Q: What does PET-OMat-S (machine-learned potential) give for LaCu2AsP [Cmcm]?
A: The formation energy is -0.7 eV per atom.

Q: What does DFT (LDA) give for HfTi2S6 [P-31m]?
A: The volume is 19 Å³ per atom.

Q: What does hybrid DFT (HSE06) give for Cu4O3 [I41/amd] (-2.4% biaxial strain in the (110) plane)?
A: The magnetic moment is 0.3 μB per atom.

Q: What does HSE06+D3 give for C3H5AuClN [P2_1/m]?
A: The volume is 13 Å³ per atom.

Task: estimate the PET-MAD-S 1.6 (machine-learned potential) result for BaSrCl4 [P4/mmm].
Answer: formation energy -2.9 eV per atom

Q: What does PET-OMat-S (machine-learned potential) give for La2Rh4FeAs3 [P-4m2]?
A: The volume is 18 Å³ per atom.

Task: estimate the DFT (PBEsol) result for Ag4Cu3Al [I4/mmm] (remark: without LO-TO splitting).
Answer: highest zone-center phonon 262 cm⁻¹

Q: What does MACE-MPA-0 (machine-learned potential) give for Hf4CN [I-4m2]?
A: The lowest optical phonon at the zone centre (negative if imaginary) is 95.79 cm⁻¹.

Q: What does MACE-MPA-0 (machine-learned potential) give for PdAgSn6 [R-3] (remark: without LO-TO splitting)?
A: The highest zone-center phonon is 161 cm⁻¹.

Q: What does HISS give for Mg8Ag6AlGa [I4/mmm]?
A: The volume is 19 Å³ per atom.

Task: estimate the DFT (LDA) result for Rb2SI4 [I4/mmm].
Answer: electron effective mass 0.54 electron masses

Q: What does vdW-DF2 give for NaBaCoH6 [F-43m] (+1.12% shear strain between [110] and [001]) (remark: doubtful)?
A: The electron effective mass is 0.98 electron masses.